Calculated properties

## AuAg intermetallic (Pm-3m, #221)
DFT-PBE results
ΔHf: -0.02 eV/atom
measured: Ag0.5Au0.5 (alloy, Fm-3m): formation enthalpy = -0.0412 eV/atom (solid solution)